Ba₂SrFe₂SnO₉ in No. 164 by MACE-MPA-0 (machine-learned potential) (remark: doubtful: the cell and its end members may not have kept one structure) → ΔE_mix vs. P-3m1 Sr₃Fe₂SnO₉ and P-3m1 Ba₃Fe₂SnO₉ 0.819 meV/atom